## gaseous Mo(CO)5(NMe3)⁺, doublet, cation of: pentacarbonyl(trimethylamine)molybdenum
ωB97X-D3(BJ) results
largest C–Mo–N bond angle: 177 °